First-principles data

With DFT (r2SCAN), we obtain for NiAs-type aluminum phosphide a mean atomic volume of 16 Å3/atom.